{"formula": "FeB-type TiSi", "case": "(100) surface, 6.5 Å thick", "xc": "CHGNet 0.3.0 (machine-learned potential)", "surface formation energy [J m-2]": 1.6}
{"formula": "hexagonal W2MoN3", "sg": "P-62m, #189", "xc": "PET-MAD-S 1.6 (machine-learned potential)", "modulus of rigidity (Hill average) [GPa]": 123.1, "isotropic Young's modulus in the Voigt–Reuss–Hill (VRH) scheme [GPa]": 327.9, "C11 [GPa]": 505.8, "C12 [GPa]": 196.9, "C13 [GPa]": 229.7, "C33 [GPa]": 624.5}
{"formula": "Hf4ZrC2N3", "sg": "Imm2", "case": "(010) surface, 9.2 Å film", "xc": "DFT-PBE", "remark": "doubtful", "DOS within ~0.2 eV of EF [states/eV per atom]": 0.176}
{"formula": "trigonal WSSe", "sg": "P-3m1, #164", "case": "ultrathin sheet, 4-layer-thick film", "xc": "PET-OMat-S+D3(BJ) (machine-learned potential)", "cleavage energy [J m-2]": 0.6}
{"formula": "monoclinic Ni2Cl3Br", "sg": "C2/m, #12", "xc": "r2SCAN+rVV10", "calculated E_gap [eV]": 1.7}
{"formula": "TaRu3", "sg": "Pm-3m", "case": "neutral Ru vacancy, 32-atom cell", "xc": "DFT-PBEsol", "DOS within ~0.4 eV of EF [states/eV per atom]": 1.078}
{"formula": "SnGeS4", "sg": "I41/a", "xc": "PBE+D3(BJ)", "mean atomic volume [Å³ per atom]": 24}
{"formula": "monoclinic Nb2W3Mo2", "sg": "C2/m, #12", "xc": "PET-OMat-S (machine-learned potential)", "remark": "without LO-TO splitting", "ω_max(Γ) [cm⁻¹]": 263}
{"formula": "rock-salt ZrN", "sg": "Fm-3m, #225", "case": "(110) surface, 11.3 Å thick", "xc": "AM05", "workfunction [eV]": 2.2, "experiment": "ZrN (Fm-3m): work function 3.9 eV"}
{"formula": "tetragonal PtMn", "sg": "P4/mmm, #123", "case": "(110) surface, 10.1 Å thick", "xc": "DFT-r2SCAN", "remark": "not the ground state", "workfunction [eV]": 4.5}
{"formula": "orthorhombic MgSiAsP", "sg": "I2_12_12_1, #24", "xc": "DFT-PBEsol", "remark": "doubtful", "total (electronic + ionic) dielectric constant": 12}
{"formula": "monoclinic MoReS4", "sg": "Pm, #6", "xc": "PBE+D3(BJ)", "heat of formation [eV per atom]": -0.7}